Computed values

| Crystal | System | Functional | Remark | Energy to desorb the etch product [eV] |
|---|---|---|---|---|
| bare a-Al₂O₃ slab | reaction AlCl3(PMe3)2* + 3 H* (on O) → Al vacancy holding 3 H + AlCl3(PMe3)2(g) at a top Al atom (originally bonded to 3 O), 1.11 nm² surface cell | HSE06-D3(BJ)//r2SCAN+rVV10 | not checked against measurements; a state may be metastable; crowded by its periodic images; one patch of a glass that a learned potential made | 2.17 |